First-principles data

crystal	system	functional	d_S–In (4 nearest In) [Å]	S–In stretching force constant for the 4 nearest In neighbors [eV/Å²]
AsIn	S dopant on an As site, defect charge of +1	HSE06 hybrid DFT	2.68	2.0